DFT results

Q: What does DFT (PBEsol) give for Va_Na^0 (site 2 of 3) in Na3HgF6 in R3 (30-atom cell, from the pure elements)?
A: The formation enthalpy is 5.71 eV.

Q: What does MS0 give for a neutral Cl interstitial in W6PCl17 in Imm2 (24-atom cell, from the pure elements) (remark: doubtful: it includes the strain energy of another functional's geometry)?
A: The formation enthalpy is 1.89 eV.